Calculations on a MnMoNbTa(110) slab [F-43m] (film 11.0 angstroms in thickness) with GGA-PBEsol yield a near-Fermi-level density of states (DOS, window half-width ≈ 0.2 eV) of 0.846 states/eV per atom, a spin polarization P close to the Fermi level of -3.94 % and a largest on-site spin moment of 2.102 μ_B.
With HSE, we obtain for a RuWTaTi(110) slab [P4mm] (film 4.4 angstroms in thickness) a near-Fermi-level density of states (DOS, window half-width ≈ 0.2 eV) of 0.903 states/eV per atom.
Calculations on a Sn6Ni4Ca(001) slab [I-42m] (film 14.0 angstroms in thickness) with r²SCAN yield a near-Fermi-level density of states (DOS, window half-width ≈ 0.2 eV) of 0.439 states/eV per atom.
Calculations on an Al4Ag3(11-20) slab [R-3m] (film 4.4 angstroms in thickness) with TASK (remark: doubtful: the cells may differ in a second way, such as a distortion that only some of them made, so their differences needn't come from the stated change) yield a near-Fermi-level density of states (DOS, window half-width ≈ 0.2 eV) of 0.177 states/eV per atom.
With GGA-PBEsol, we obtain for the (010) surface of Ta4TiC5 [Immm] (8.8 Å film) a near-Fermi-level density of states (DOS, window half-width ≈ 0.2 eV) of 0.311 states/eV per atom.
With GGA-PBEsol, we obtain for the (10-10) surface of Ti3Pd4In2 [P-3m1] (7.7 Å film) a near-Fermi-level density of states (DOS, window half-width ≈ 0.2 eV) of 0.826 states/eV per atom, a spin polarization P close to the Fermi level of 0.92 % and a largest on-site spin moment of 0.554 μ_B.
With HSE, we obtain for a Sn3CuNi3(010) slab [Cm] (film 4.0 angstroms in thickness) a near-Fermi-level density of states (DOS, window half-width ≈ 0.2 eV) of 0.459 states/eV per atom.
Calculations on a Pd2Nb(110) slab [I4/mmm] (film 4.7 angstroms in thickness) with HSE yield a near-Fermi-level density of states (DOS, window half-width ≈ 0.2 eV) of 0.649 states/eV per atom.
Calculations on Zr3TiAs4 [P3m1] with LDA yield a near-Fermi-level density of states (DOS, window half-width ≈ 0.2 eV) of 0.366 states/eV per atom.
With SG4, we obtain for Sn2La2Sr [P4/mbm] a near-Fermi-level density of states (DOS, window half-width ≈ 0.2 eV) of 0.746 states/eV per atom.
With rev-vdW-DF2, we obtain for the (001) surface of BaPdIn [C2/m] (22.8 Å film) a near-Fermi-level density of states (DOS, window half-width ≈ 0.2 eV) of 0.669 states/eV per atom.
Calculations on TaAs2 [I4/mmm] with MS1 yield a near-Fermi-level density of states (DOS, window half-width ≈ 0.2 eV) of 0.436 states/eV per atom and a Fermi velocity averaged over the Fermi surface of 9.170 10⁵ m/s.